We ran r2SCAN+rVV10 on TaTe2Se2 [Pma2, No. 28] (remark: doubtful: it includes the strain energy of another functional's geometry) and found that its formation energy from the elements is -0.4 eV/atom. We ran DFT-r2SCAN on the BiTeS (110) surface [C2/m, No. 12] (8.2 Å thick layer) and found that its CBM depth below vacuum is 4.2 eV. We ran PET-OMat-S+D3(BJ) (machine-learned potential) on FeCuO3 [R-3, No. 148] (remark: not the ground state) and found that its bulk modulus K is 182 GPa. We ran r2SCAN+SOC on a Sb atom occupying a S lattice site in Sc2CS [P63/mmc, No. 194] (substituted fraction x = 1/8) and found that its substitutional energy is 4.5 eV. When a Ni atom occupying an Ag lattice site in KNa2Ag3P2 [R-3m, No. 166] (substituted fraction x = 1/12) is calculated with DD-RSH-CAM, the calculated widest DOS gap near the Fermi level EF is 1.204 eV, the calculated energy separation between the highest filled and lowest empty states is 1.204 eV, the total spin moment per cell is 1 Bohr magnetons and the max. atomic spin moment ms is 1.027 Bohr magnetons. We ran DFT-r2SCAN on a neutral Cr vacancy in CrNi7 [Fm-3m, No. 225] (supercell of 32 atoms, under nickel-rich conditions) (remark: doubtful) and found that its defect formation energy is 1.4 eV. We ran r2SCAN+D3(BJ)-ATM on an Y atom occupying a Sc lattice site in NaCl-type ScS (substituted fraction x = 1/27) and found that its substitutional energy is -0.1 eV. When a Sn atom occupying a Ga lattice site (next to 1 N) in Ga7AlN5As3 [P3m1, No. 156] (substituted fraction x = 1/14) is calculated with SOGGA, the near-Fermi-level density of states (DOS, window half-width ≈ 0.4 eV) is 0.088 states/eV per atom. We ran PBEsol+D3 on the (10-10) surface of wurtzite LiBr [P63mc] (10.7 Å film) and found that its CBM depth below vacuum is 2.1 eV. When a Sr atom occupying a Fr lattice site in Fr2Pd3Te4 [Fmmm, No. 69] (substituted fraction x = 1/8) is calculated with DFT-HSE06, the calculated widest DOS gap near the Fermi level EF is 0.969 eV and the calculated energy separation between the highest filled and lowest empty states is 0.000 eV. We ran OFR2 on YInSe3 [P21/m, No. 11] and found that its calculated band-gap energy is 1.5 eV. We ran DFT-r2SCAN on SrAu2SnSe4 [I222, No. 23] and found that its effective mass of electrons is 0.41 m0.